Computed values

At the PBEsol level, a two-dimensional crystal of ordered Sn₀.₅Si₀.₅SSe (remark: doubtful) shows a work function of 5.63 eV.
According to LDA, a two-dimensional crystal of SSeTi has a work function of 5.62 eV.
At the PBEsol level, a sheet of GeSc2S2Te2 (+2% biaxial strain in its plane) (remark: doubtful) shows a work function of 5.32 eV.
According to PBEsol, a two-dimensional crystal of SSe₂Te₃V₃ (in the Pt₃SSe₂Te₃ lattice) (remark: doubtful) has a work function of 5.28 eV.
According to PBE, a two-dimensional crystal of Cl₂NiO₂Sn (uniaxial strain of +1.5% parallel to the shortest primitive vector, no Poisson relaxation) (remark: doubtful) has a work function of 4.87 eV.
At the MS2 level, a two-dimensional crystal of CuO (in the SnO lattice) shows a work function of 4.50 eV.
According to rev-vdW-DF2, a two-dimensional crystal of ordered CdSe₀.₅Te₀.₅ has a work function of 5.11 eV.
According to PBE, a two-dimensional crystal of HfSTe has a work function of 4.58 eV.
At the r2SCAN level, a two-dimensional crystal of Nb₂PdS₃Se₃ (+1.2% in-plane biaxial strain) (remark: doubtful) shows a work function of 5.52 eV.
According to PBEsol, a sheet of Ta2PdSe6 (+1.6% uniaxial strain in its plane, at right angles to a shortest lattice vector, other dimensions held) has a work function of 5.15 eV.
At the PBE level, a two-dimensional crystal of Mo₂ReS₅Se (uniaxial strain εxx = -2%, x ∥ shortest lattice vector) (remark: doubtful) shows a work function of 4.53 eV.
At the rev-vdW-DF2 level, a sheet of WSe2 shows a work function of 4.54 eV.
At the PBE level, a two-dimensional crystal of BrInPTa (remark: doubtful) shows a work function of 3.74 eV.
According to PBEsol, a sheet of HfSnSe4 (on the lattice of HfSnS4) has a work function of 5.59 eV.
At the r2SCAN level, a two-dimensional crystal of Mo₃ReS₈ shows a work function of 4.37 eV.
At the RPBE level, a two-dimensional crystal of ordered Zr₀.₅Ti₀.₅Se₂ (remark: doubtful: the k-mesh, or the interpolation on it, may be too coarse) shows a work function of 5.30 eV.
At the PBE level, a two-dimensional crystal of P₂S₆TiV (-0.8% in-plane biaxial strain) (remark: doubtful) shows a work function of 4.17 eV.
At the revPBE level, a two-dimensional crystal of CIY (+2.4% in-plane biaxial strain) shows a work function of 4.31 eV.
At the r2SCAN level, a two-dimensional crystal of InSbTe₃ (+1.5% in-plane biaxial strain) shows a work function of 5.23 eV.
At the PBEsol level, a two-dimensional crystal of FeMnP₂Se₆ (remark: doubtful: the run may have ended in a false, metastable or unconverged electronic or spin state) shows a work function of 4.81 eV.
According to r2SCAN, a two-dimensional crystal of S₂V (+0.8% in-plane biaxial strain) (remark: doubtful: a missing or small moment may come from starting with too little spin, or none) has a work function of 5.63 eV.
According to r2SCAN, a sheet of TaPbPCl (remark: doubtful) has a work function of 4.01 eV.
According to PBEsol, a sheet of HfSnS2Se2 (+1.5% biaxial strain in its plane) has a work function of 6.01 eV.
According to PBEsol, a two-dimensional crystal of SeTeV (remark: doubtful) has a work function of 4.90 eV.